Computed values

With hybrid DFT (HSE06), we obtain for substitutional Fe on the Zr site in ZrV₂O₇ (Pa-3) (1-in-4 replacement) (remark: doubtful: the run may have ended in a false, metastable or unconverged electronic or spin state) a calculated gap between filled and empty levels of 0.000 eV. With OFR2, we obtain for Pb₃SnS₃Se (Cm) a calculated gap between filled and empty levels of 0.066 eV. With hybrid DFT (HSE06), we obtain for a neutral Si vacancy (site 1 of 2) in Sn2Si3C2Ge3 (C2) (30-atom cell) a calculated gap between filled and empty levels of 0.000 eV. Calculations on Sb substituting for P in wurtzite InP (P63mc) (25% Sb) with DD-PBE0 yield a calculated gap between filled and empty levels of 0.000 eV. With DFT (LDA), we obtain for substitutional Ru on the Ta site in rhombohedral double perovskite Ba₂BiTaO₆ (1-in-4 replacement) a calculated gap between filled and empty levels of 0.618 eV. With DD-r2SCANH, we obtain for substitutional P on the Ag site in chalcopyrite AgInTe₂ (12.5% P doping) a calculated gap between filled and empty levels of 0.540 eV. Calculations on Fe substituting for Si in reidite (ZrSiO4) (I41/a) (1 in 8) with DD-RSH-CAM yield a calculated gap between filled and empty levels of 2.315 eV, a net spin moment of the cell of 4 μB and a largest spin moment on one atom of 3.828 μB. With HISS, we obtain for Nb substituting for La in rhombohedral LaAlO3 (R-3c) (1 in 8) a calculated gap between filled and empty levels of 3.202 eV, a net spin moment of the cell of 2 μB and a largest spin moment on one atom of 1.291 μB.